initially clean Mo(110) after adsorption of 14.3 S atoms per nm², lateral cell area of 0.84 nm²
functional: r2SCAN+rVV10
remark: a rebuilt layer, which a real surface needn't reach; from a provisional projection
baseline mean ICOHP per surviving Mo–Mo back bond, prior to modification, surface Mo that goes on to bond 1 added S: -2.03 eV
average back-bond ICOHP to Mo after surface modification (unbroken bonds, surface Mo with 1 added S): -1.90 eV